Calculated properties

gas-phase reaction Sc(iBu)3 → Sc(iBu)2 + iBu by a collision-limit estimate on r2SCAN-D4//PBE0-D3(BJ) (remark: not checked against measurements) => log10 of the upper-bound first-order rate constant (s⁻¹) in the high-pressure limit at 200 °C -10.4, log10 of the upper-bound first-order rate constant (s⁻¹) in the high-pressure limit at 300 °C -5.0, log10 of the upper-bound first-order rate constant (s⁻¹) in the high-pressure limit at 400 °C -1.2
reaction RuOCl(g) + e⁻ → RuO⁻(g) + Cl(g) by r2SCAN-D4//ωB97X-D3(BJ) (remark: not checked against measurements; a ground state's spin is unsure) => thermodynamic threshold energy at 0 K 2.46 eV
sinoite (disilicon dinitride oxide), substitutional aluminum impurity at the silicon site, total magnetic moment 1 μB for q = 0 and 0 μB for q = -1 by DFT (r2SCAN) (remark: such energies were too low in their lab check) => Eem^vert (e⁻ capture, initial q = 0) 4.88 eV, vertical optical ionization energy, hole to the valence band, initial charge state 0 0.75 eV
magnesium nickel phosphide (Mg₂Ni₃P) in R-3m, #166 by DFT (r2SCAN) (remark: not checked against measurements) => Mg-s fraction of the projected DOS at the Fermi energy 7 %, PDOS_Mg-p(EF)/ΣPDOS(EF) 6 %, Ni-s fraction of the projected DOS at the Fermi energy 10 %, PDOS_Ni-p(EF)/ΣPDOS(EF) 11 %, Ni d contribution to the projected density of states at the Fermi level 52 %, P-s fraction of the projected DOS at the Fermi energy 3 %
clean (0001) surface of ruthenium, reaction HfCl4 → HfCl3* + Cl* at a full inhibitor layer of C6H6 (bound by C6H6 → C6H6*; 2.5 per nm²), less one molecule per cell,, 10 Pa gas pressure, 1.57 nm² cell by transition-state theory on optB88-vdW//r2SCAN+rVV10 (remark: not checked against measurements; no saddle was found; the inhibitors move aside, over an unknown barrier; the product can fall back, so it assumes a further step that takes 1 s; the products lie above the transition state; with estimated vibrations) => lg(r_net / s⁻¹) per site, competing pathways excluded, T = 150 °C -4.8, lg(r_net / s⁻¹) per site, competing pathways excluded, T = 250 °C -3.9, lg(r_net / s⁻¹) per site, competing pathways excluded, T = 350 °C -3.3
an extra C atom in amorphous Ru50Ta50, mean over cells, no tunneling by RPBE + harmonic transition-state theory on rescaled r2SCAN geometries and vibrations (remark: not checked against measurements; for H in metallic glasses such barriers are mostly above the measured ones; a learned potential made the glass; may be off by several orders of magnitude) => base-10 logarithm of the diffusivity in m²/s at 25 °C -36.7, base-10 logarithm of the diffusivity in m²/s at 100 °C -30.6, base-10 logarithm of the diffusivity in m²/s at 400 °C -19.9
CF₃CO* dissociation into CF₃* and CO* on N-precovered Rh(111) (4.0 N/nm²), slab cell with a surface area of 1.01 nm² by rev-vdW-DF2 => d(C–C) at the saddle point for the bond being cleaved 2.03 Å, ν‡ (magnitude of the imaginary frequency, fixed slab) 357 cm⁻¹, Q_ads^TS (Bader, net) -0.49 e, ZPE correction to the forward barrier -0.08 eV
[Ca(HO₂)(H₂O)₆]⁺ in aqueous solution, distorted dodecahedral, singlet, ligand bound by 1 O and 1 OH, protonated at coordinated O; ligand, in any protonation state: peroxide by ωB97M-V/SMD//B3LYP-D4 with no outer waters => Ca IAO atomic charge 1.75 e, partial charge of the coordinated HO₂ group in the intrinsic atomic orbital basis -0.93 e, average intrinsic atomic orbital (IAO) charge per coordinated water molecule 0.03 e, charge of the most positive hydrogen atom in the intrinsic atomic orbital basis 0.426 e
pair of neutral Li and Hf atoms in vacuum, zero of energy at infinitely separated atoms, lowest electronic state obtained by scalar-relativistic r2SCAN (remark: not checked against measurements; lacks spin-orbit coupling, which matters here) => interatomic potential energy U(r) at r = 1.3 Å 9.009 eV, interatomic potential energy U(r) at r = 1.4 Å 6.168 eV, interatomic potential energy U(r) at r = 1.5 Å 4.325 eV, interatomic potential energy U(r) at r = 1.6 Å 3.090 eV, interatomic potential energy U(r) at r = 1.8 Å 1.483 eV, interatomic potential energy U(r) at r = 2 Å 0.479 eV
bare alpha-Al₂O₃ (0001), N atom (in C9H24HfN3; bonded to 2 C and Hf) of the adsorbed product of the step Hf(NEtMe)4 → Hf(NEtMe)3* + NEtMe*, coverage 0.73 × 10¹⁴ cm⁻² by r2SCAN on r2SCAN+rVV10 geometries (remark: the product may have lower forms) => Bader atomic charge q(N) in the electronic ground state -1.28 e, Bader atomic charge q(N) in the core-hole final state, hole charge counted -1.19 e, Bader electron gain ΔN of the adsorbate in response to core ionization (overestimates the transferred charge) 0.19
the gas-phase abstraction Ru(cymene)(tmm) + H → Ru(cyclo[C(CH(CH3)2)CHCHC(CH2)CHCH])(tmm) + H2, cymene: p-cymene, tmm: trimethylenemethane by ωB97X-D3(BJ) => ΔS_rxn at 298 K and 1 bar 12.0 J/(mol K), ZPE correction to ΔH_rxn -8.7 kJ/mol
CH₂CH* dissociation to CH₂C* + H* on Si-terminated IrSi(011) (cell axes ordered b < a < c) by harmonic transition-state theory on optB88-vdW//rev-vdW-DF2 (remark: the same calculation in rev-vdW-DF2 missed its lab check on barriers) => log10 of the forward rate constant in s⁻¹ at 200 °C 0.1, log10 of the forward rate constant in s⁻¹ at 300 °C 2.5, log10 of the forward rate constant in s⁻¹ at 400 °C 4.1, log₁₀(k_−1/s⁻¹), reverse step, per site with θ = 1 for each reacting adsorbate, T = 300 °C 4.9
indium zinc oxide (amorphous, 5 In per 1 Zn), O atom (bonded to 2 In and 1 Zn; to 3 In and 1 Zn without the defect; 3.63 Å from the defect) at an O vacancy (charge +2; the missing O was bonded to 1 In and 2 Zn; nearest metals In at 2.4 Å, Zn at 2.4 Å, Zn at 2.7 Å, In at 3.6 Å and In at 3.7 Å) by HSE06 on r2SCAN geometries (remark: such values missed their lab check; a learned potential made the glass) => C_Q (e²qQ/h) of ¹⁷O 5.02 MHz
O-covered Ir(111) (0.25 ML, fcc sites, 2×2), surface Ir atom (bonded to H and 9 Ir; 1.2 Å below the adsorbate-free surface's top heavy atom; one of 2 alike) beside intact adsorbed Ta(NMe2)5, coverage 0.98 × 10¹⁴ cm⁻² by r2SCAN+rVV10 (remark: at best metastable, as a reacted form is lower) => length of the Ir–H bond 1.88 Å, d_min(Ir–Ir) 2.70 Å, upper end of the Ir–Ir bond-length range 2.72 Å
copper in Fm-3m, #225, helium at an interstitial site, most favorable position, He 4-fold coordinated by Cu by DFT (r2SCAN) => net Bader charge of helium -0.11 e, He Bader volume 3.9 Å³
scandium-doped AlN, rocksalt phase, doping level 33.3% of cation sites, relaxed lattice parameters and positions (zero stress), one Al₃₂Sc₁₆N₄₈ SQS, no configurational averaging by DFT (PBEsol) (remark: the same calculation in r2SCAN+rVV10 missed its lab check) => energy relative to the wurtzite phase -19.9 meV per formula unit
gas-phase ligand exchange Cu(iPr-amd) + Zn(C2H5)2 → Cu(C2H5) + Zn(iPr-amd)(C2H5), iPr-amd: N,N'-diisopropylacetamidinate by ωB97X-D3(BJ) => internuclear separation of the reacting Cu–N bond in the first reactant 2.02 Å, Mayer bond order in reactant 1 of the Cu–N bond involved in the reaction 0.97, Hirshfeld charge of Cu in the first reactant 0.36 e, d(Zn–C) of the reacting bond in the second reactant 1.96 Å, Mayer's bond order for the reacting zinc-carbon bond in the second-listed reactant 0.97, Hirshfeld charge at the Zn center of the second reactant 0.48 e
Cl-covered Si(001)-2×1, reaction H(g) + Cl* → HCl(g) (abstraction by a radical) at a surface Si atom, 2.36 nm² cell by r2SCAN+rVV10 (remark: this method missed its lab check on barriers) => forward reaction barrier from the adsorbed state 0.25 eV, transition-state energy relative to the separated reactants 0.18 eV, Eb,rev referenced to the adsorbed products 0.73 eV, overall energy barrier including desorption (largest rise from any state to a later one) 0.25 eV
anation of [Au(H₂O)₄]³⁺ by NO₃⁻ in aqueous medium to yield [Au(NO₃)(H₂O)₃]²⁺ and H₂O, ligand, in any protonation state: nitrate by ωB97M-V/SMD//B3LYP-D4 with 12 explicit outer waters plus a DLPNO-CCSD(T) correction found without them (remark: the same calculation in ωB97M-V/SMD missed its lab check; the method's mean absolute error on like measurements is 2.3 log units) => log10 of the complex formation constant at 25 °C 4.7
a shorted capacitor of wurtzite Al0.86Sc0.14N (0001) between Mo(111) electrodes, 8 cation planes thick, ordered alloy with zigzag chains of the rarer cation, bcc Mo strained to fit the film, abrupt single-domain model, at the interface that the polarization points away from by r2SCAN+rVV10 (remark: not checked against measurements; the electrode is strained by up to 5.8%) => interfacial separation (outermost film cations to first electrode plane) 2.34 Å, corrugation of the electrode plane nearest the film 0.02 Å, net Bader charge on the half of the electrode adjacent to the interface 3.73 e/nm², average atoms-in-molecules (AIM) charge q(N) of the film's outermost nitrogen -2.10 e, maximum protrusion of film nitrogen beyond the film's outermost cations 0.71 Å
aluminium in Fm-3m, #225, cleavage fracture along a (111) sheet of O_i defects, 1 O per 4 primitive in-plane unit cells (planar density 3.63 × 10¹⁴ cm⁻²), electrically neutral cell, fracture plane between layers 2.30 Å apart, O inside the crystal before fracture by DFT (r2SCAN) => net Bader charge of oxygen -1.88 e, minimum O-Al distance 1.853 Å, dilation normal to the plane of the sheet 0.20 Å
amorphous oxide with a metal composition of In:Ga:Zn = 4:1:1, In atom (bonded to 6 O at 2.11 to 2.34 Å), quenched structure 1, no defects by LAK on r2SCAN geometries (remark: such values missed their lab check, which had only other elements; a learned potential made the glass; the sign means little, as η is near 1) => nuclear quadrupole interaction constant C_Q(¹¹⁵In) 187 MHz
stack of amorphous Al2O3 on bixbyite In2O3(001), the stack's interface 2 by TASK (remark: one small model of the interface; the same calculation in HSE06 missed its lab check) => valence band offset (VBM of bixbyite In2O3 less that of amorphous Al2O3) -0.54 eV, conduction band offset (CBM of amorphous Al2O3 less that of bixbyite In2O3) 3.98 eV
amorphous InGaZnO4, O atom (bonded to 2 In, 1 Ga and 1 Zn; 3.54 Å from the defect) at interstitial H (charge -1; as a hydroxyl; nearest metals Zn at 2.5 Å, Zn at 2.5 Å, Ga at 2.7 Å, In at 2.9 Å and Ga at 3.0 Å) by DFT (r2SCAN) (remark: not checked against measurements; a learned potential made the glass; it may ionize in a larger cell; metals trap two of the electrons, and in HSE06 such forms are almost never as stable as charge +1; without the cell's charged background, about 0.2 eV higher per unit of positive charge; with the core hole its sign may differ) => initial-state contribution to the O 1s binding energy shift from the average over O atoms in the defect-free film 0.10 eV, initial-state ΔBE(O 1s) vs. the same atom without the defect -0.11 eV
substrate-free 1L black phosphorus (phosphorene) with one adsorbed Pt atom by hybrid DFT (HSE06) (remark: the carrier is lower when delocalised; such values missed their lab check) => (0/-) level relative to the valence band maximum 1.99 eV, (0/-) level's depth below the conduction band minimum -0.40 eV, position of the 0/-1 defect transition level relative to E_vac -3.46 eV
layered hexagonal (held flat) GaN with B on 8.33% of the cation sites, clamped to the wurtzite phase's (0001) plane at -1% biaxial strain, one quasi-random Ga44B4N48 cell by HSE06 on r2SCAN+rVV10 geometries (remark: not checked against measurements) => energy relative to the wurtzite film 508.5 meV per formula unit
clean Ge(001) 2×1, reaction Si3H8(g) → SiH(SiH3)2* + H* (dissociative adsorption) at neighbouring atoms of two dimers in one row (bare Ge and bare Ge), in-plane supercell area 2.56 nm² by transition-state theory on HSE06-D3(BJ)//r2SCAN+rVV10 (remark: r2SCAN+rVV10 missed its lab check on barriers) => log10 of the gas-surface reaction rate in s⁻¹ per free site at a reactant gas pressure of 1 Torr and 300 °C 2.4, log10 of the gas-surface reaction rate in s⁻¹ per free site at a reactant gas pressure of 1 Torr and 400 °C 2.0, log10 of the gas-surface reaction rate in s⁻¹ per free site at a reactant gas pressure of 1 Torr and 500 °C 1.8, log10[k(300 °C)/s⁻¹], starting from the adsorbed state 5.7, log10[k(400 °C)/s⁻¹], starting from the adsorbed state 6.7, log10[k(500 °C)/s⁻¹], starting from the adsorbed state 7.4
lutetium-doped AlN, rocksalt phase, doping level 50% of cation sites, relaxed lattice parameters and positions (zero stress), one Al₂₄Lu₂₄N₄₈ SQS, no configurational averaging by HSE06 on r2SCAN+rVV10 geometries (remark: this method missed its lab check) => calculated Eg (counting any defect levels) 2.18 eV
amorphous oxide with a metal composition of In:Ga:Zn = 3:1:2, In atom (with a share of the trapped electrons; neighbours O at 2.15, 2.15, 2.20 and 2.54 Å; nearest metal Ga at 2.84 Å; 1.81 Å from the defect) at an O vacancy (charge 0; the missing O was bonded to 2 In and 1 Ga; nearest metals Ga at 1.5 Å, In at 1.8 Å, In at 2.5 Å, Ga at 3.4 Å and Zn at 3.5 Å) by HSE06 ΔSCF on r2SCAN geometries (remark: not checked against measurements; a learned potential made the glass) => In 3d binding energy relative to the average for indium in the defect-free film 0.02 eV
reaction Ti(N(CH3)2)3(NH3)(Cp)* → Ti(N(CH3)2)3(NH2)(Cp)* + H* on N/Ti-terminated TiN(100) by RPBE//rev-vdW-DF2 (remark: this method puts whole depositions too far uphill) => reaction energy for separately adsorbed reactants and products 0.09 eV
gas-phase reaction CH3CH2SH + SiCl(OSiH3)3 → HCl + Si(OSiH3)3(SCH2CH3), second reactant: a molecular model of a chloride; surface modeled: silica by PBE0-D3(BJ)//ωB97X-D3(BJ) (remark: not checked against measurements) => 298 K reaction enthalpy 34.7 kJ/mol
(Zn, Hf)-codoped w-AlN with Zn on 8.33% and Hf on 8.33% of cation sites, (0001) film, εxx = εyy = +3%, single SQS cell (Al₄₀Zn₄Hf₄N₄₈) by r2SCAN+rVV10 (remark: not checked against measurements) => static relative permittivity εr normal to c at constant strain 9.15, static relative permittivity εr along c at constant strain 12.35